Compound; Case; Functional; Remark; Result
W(110) (clean surface); reaction Ru(tmm)(CO)3 → Ru(tmm)(CO)2* + CO* (Ru(tmm)(CO)3 = tricarbonyl(trimethylenemethane)ruthenium), 1.13 nm² of surface per supercell; RPBE//r2SCAN+rVV10; r2SCAN+rVV10 missed its lab check on barriers; ΔE_TS (vs. separated reactants) -2.42 eV
Ru(0001) (clean surface); "reaction Hf(NMe2)4 → C8H23HfN4* + H* (by C-H scission; Hf(NMe2)4 = tetrakis(dimethylamido)hafnium) at a full inhibitor layer of trichloro(propyl)silane (bound by Si(nPr)Cl3 → SiC3H7Cl* + 2 Cl*; 1.3 per nm²), 1.57 nm² of surface per supercell"; optB88-vdW//r2SCAN+rVV10; not checked against measurements; "ΔE_TS (vs. separated reactants) -1.09 eV; surface reaction barrier starting from the adsorbed state 0.51 eV; inhibitor-induced shift in transition-state energy (inhibited minus uninhibited surface, each at its best site) 1.64 eV; reaction energy from the separated reactants to the adsorbed products -1.83 eV"
amorphous Si3N4 film surface with NH2 and NH site densities of 4.3 and 4.3 nm⁻², respectively; "reaction [C7H5O2]* + MoO2Cl2 → Cl* + [C7H5O2]MoO2Cl at a full inhibitor layer of benzoic acid (bound by PhCOOH + NH2* → C7H5O2* + NH3; 4.3 per nm²), 1.16 nm² of surface per supercell"; HSE06-D3(BJ)//r2SCAN+rVV10; "not checked against measurements; a higher saddle may lie on the way; its edge-sharing tetrahedra may be unusually reactive; one patch of a glass that a learned potential made; the slab has a lower form"; "ΔE_TS (vs. separated reactants) 2.26 eV; surface reaction barrier starting from the adsorbed state 2.77 eV"
amorphous SiO2 with 4.1 OH/nm²; "reaction [C2H3O2]* + AlMe2(OiPr) → Me* + [C2H3O2]AlMe(OiPr) (AlMe2(OiPr) = isopropoxodimethylaluminium) at a full inhibitor layer of acetic acid (bound by AcOH + OH* → C2H3O2* + H2O; 3.4 per nm²), less one molecule per cell,, 1.45 nm² of surface per supercell"; optB88-vdW//r2SCAN+rVV10; "not checked against measurements; a higher saddle may lie on the way; an unconfirmed saddle; one patch of a glass that a learned potential made; the slab has a lower form"; "ΔE_TS (vs. separated reactants) 0.04 eV; surface reaction barrier starting from the adsorbed state 1.51 eV"
amorphous HfO2 with 6.7 OH/nm²; "reaction [C2H5O]* + HfCp(NMe2)3 → NMe2* + [C2H5O]Hf(C5H5)(NMe2)2 (HfCp(NMe2)3 = (cyclopentadienyl)tris(dimethylamido)hafnium) at a full inhibitor layer of ethanol (bound by EtOH + OH* → C2H5O* + H2O; 5.9 per nm²), less one molecule per cell,, 1.19 nm² of surface per supercell"; rev-vdW-DF2//r2SCAN+rVV10; "not checked against measurements; a higher saddle may lie on the way; from a constrained structure, not a true saddle; one patch of a glass that a learned potential made; the constraint may raise the top"; "ΔE_TS (vs. separated reactants) 2.38 eV; surface reaction barrier starting from the adsorbed state 3.17 eV"
amorphous Al2O3 with 7.2 OH per nm²; "reaction [C2H3O2]* + MoCl5 → Cl* + [C2H3O2]MoCl4* at a full inhibitor layer of acetic acid (bound by AcOH + OH* → C2H3O2* + H2O; 5.4 per nm²), 1.11 nm² cell"; optB88-vdW//r2SCAN+rVV10; "not checked against measurements; an unconfirmed saddle; one patch of a glass that a learned potential made; other bonds change too; the reference layer relaxed to a lower form; the slab has a lower form"; "ΔE_TS (vs. separated reactants) 0.82 eV; surface reaction barrier starting from the adsorbed state 2.06 eV"